Calculated properties

When Pd₂AuCu₃ in P4/mmm, No. 123 is calculated with BEEF-vdW, the volume is 15 Å³ per atom.